Computed values

## 180° wall between polar domains on the (31-40) plane of wurtzite AlN, an IDB* with a kink every 3½ cells, whose step moves those kinks, at -4% biaxial strain across the polar axis
HSE06 on r2SCAN+rVV10 geometries results
remark: not checked against measurements
domain wall energy: 328 mJ/m²
areal energy barrier for rigid domain-wall motion by one step: 221.6 mJ/m²

## 180° wall with an (010) wall plane in the polar o-phase (Pca2_1) of HfO2, with the tetragonal pattern reversed and the polar layers in register, which is locally Pbca, at -3% biaxial strain across the polar axis
PBEsol results
remark: not checked against measurements; a lower form on the path isn't counted
domain wall energy: -88.8 mJ/m²
barrier for the whole domain wall to move one step, with oxygen crossing the cation plane: 192.3 mJ/m²

## 180° wall between polar domains on the (10-10) plane of wurtzite AlP, the zigzag inversion boundary IDB*, at -3% biaxial strain across the polar axis
HSE06 on r2SCAN+rVV10 geometries results
remark: not checked against measurements
domain wall energy: 241.5 mJ/m²
areal energy barrier for rigid domain-wall motion by one step: 538.0 mJ/m²

## 180° wall with an (010) wall plane in the polar o-phase (Pca2_1) of Hf0.5Zr0.5O2, with the tetragonal pattern reversed and the polar layers in register, which is locally Pbca, cations ordered in planes that alternate along c, at -1% biaxial strain across the polar axis
LDA on r2SCAN+rVV10 geometries results
remark: not checked against measurements
domain wall energy: -48.5 mJ/m²
barrier for rigid one-step wall motion, O staying in its cation tetrahedron: 464.2 mJ/m²